{"formula": "InAlAs₂", "sg": "R3m", "xc": "r2SCAN+rVV10", "crystallographic density D_x [g/cm³]": 4.79, "energy above the convex hull of competing phases [meV/atom]": 25, "cohesive energy [eV atom⁻¹]": 3.59}